DFT results

cubic ScAg₄Al (space group No. 216) was studied in SevenNet-0 (machine-learned potential), where its K0 equals 101 GPa. Within r²SCAN+D3(BJ), tetragonal RbKLi₂Se₂ (space group No. 99) is found to have a lowest ω_opt(Γ) (< 0 if imaginary) of 79.89 1/cm, an average ε∞ of 3.760, a mean long-wavelength refractive index of 1.939 and a ne − no of -0.043. trigonal Cs₂KYNb₂O₈ (space group No. 156) was studied in r²SCAN+D3(BJ), where its V/N equals 19.2 Å3/atom. Mg3TeS2 (space group Cmc21) was studied in GGA-PBEsol, where its average electron effective mass equals 0.21 mₑ.